{"compound": "sublimation Ga2(C5H10N)2H4(s) → Ga2(C5H10N)2H4(g) (C5H10N has SMILES C1CC[N-]CC1)", "system": "molecular solid, space group: P21/c, formula units per primitive cell: 2", "method": "rev-vdW-DF2", "remark": "this method missed its lab check on differences between like compounds; probably too high, as the crystal has no thermal expansion or disorder", "sublimation entropy at 298 K and 1 bar [J/(mol K)]": 208}
{"compound": "solid TiCl4", "system": "molecular crystal, space group P21/c, 4 formula units per primitive cell", "method": "rev-vdW-DF2", "remark": "this method missed its lab check on differences between like compounds; probably too high, as the crystal has no thermal expansion or disorder", "sublimation entropy at 298 K and 1 bar [J/(mol K)]": 153}
{"compound": "solid Al(C4H14BN2)2H (C4H14BN2 has SMILES CN(C)[BH2-]N(C)C)", "system": "molecular crystal, space group Pnn2, 2 formula units per primitive cell, an ordered model of a disordered crystal", "method": "rev-vdW-DF2", "remark": "this method missed its lab check on differences between like compounds; probably too high, as the crystal has no thermal expansion or disorder", "sublimation entropy at 298 K and 1 bar [J/(mol K)]": 195}
{"compound": "solid Fe(C6H5O)(C5H5) (C6H5O has SMILES [O-]C=C1C=CC=C1)", "system": "molecular crystal, space group P212121, 4 formula units per primitive cell", "method": "rev-vdW-DF2", "remark": "this method missed its lab check on differences between like compounds; probably too high, as the crystal has no thermal expansion or disorder", "sublimation entropy at 298 K and 1 bar [J/(mol K)]": 205}